Simulation summary

FeCoNi2 (R-3m, No. 166), biaxially strained by -1.5% in the (0001) plane, cell otherwise fixed by EAM (force field) -> strain energy per atom 6.603 meV/atom, mean in-plane normal stress in the tension-positive convention -6.633 GPa